Calculated properties

crystal	space group	system	functional	remark	result
the second transition state in the aqueous cleavage of the Ga-P bond of Ga(OH)2(H2O)-PH2 (a cluster model of GaP) by acid hydrolysis with H3O⁺	-	6 further explicit waters, etchant at 1 mol/L, hydrolysis; at this point: Ga-P breaks	B3LYP-D4/C-PCM	-	d(Ga–P) for the bond to the leaving group 3.059 Å; imaginary-mode frequency ν_i (magnitude) 35 cm-1
wurtzite InN	P6₃mc	point defect Ge_In, charge state +1, free-carrier scattering neglected, defect concentration 1 × 10²⁰ cm⁻³, T = 300 K, RTA	r²SCAN + T-matrix and Boltzmann transport	this method missed its lab check on dopants that give free carriers; the defect's scattering is probably a little low	cut-off frequency below which phonon modes account for 50% of the lattice heat conduction 1.7 THz; phonon MFP Λ at κ_cum/κ_L = 50% 390 nm